First-principles data

LDA predicts that KScSe2 (space group R-3m) (remark: doubtful: it includes the strain energy of another functional's geometry) has a formation energy per atom of -1.65 eV/atom.

LDA gives MgPbSnS3 (space group P3m1) (remark: doubtful: it includes the strain energy of another functional's geometry) a formation energy per atom of -0.85 eV/atom.

PET-OMat-S (machine-learned potential) gives monoclinic MnRh₃Pt (space group P2₁/m) (remark: not the ground state) a formation energy per atom of -0.13 eV/atom.

HSE06 gives Pd2Au5Ag2 (space group C2/m) (remark: doubtful: it includes the strain energy of another functional's geometry) a formation energy per atom of -0.12 eV/atom.

PET-OMAD-S (machine-learned potential) gives monoclinic Sr₂LaAl₂Ge₄ (space group C2/m) a formation energy per atom of -0.56 eV/atom.

PET-MAD-S 1.6 (machine-learned potential) gives orthorhombic SrMgGe₃ (space group Cmcm) a formation energy per atom of -0.36 eV/atom.

MACE-MPA-0 (machine-learned potential) predicts that Li3TbBi2 (space group P-3m1) has a formation energy per atom of -0.68 eV/atom.

HSE06 gives ScBiSe (space group P4/nmm) (remark: doubtful: it includes the strain energy of another functional's geometry) a formation energy per atom of -1.14 eV/atom.

HSE06 gives orthorhombic RbLiH₂Br₄ (space group I222) a formation energy per atom of -1.06 eV/atom.

optPBE-vdW predicts that orthorhombic TaPtGe (space group Pnma) (remark: doubtful: it includes the strain energy of another functional's geometry) has a formation energy per atom of -0.34 eV/atom.

GGA-PBEsol predicts that monoclinic InAlBSb₃ (space group Cm) has a formation energy per atom of 0.18 eV/atom.

MS-PBEl gives SrAl (space group P63/mmc) (remark: doubtful: it includes the strain energy of another functional's geometry) a formation energy per atom of -0.21 eV/atom.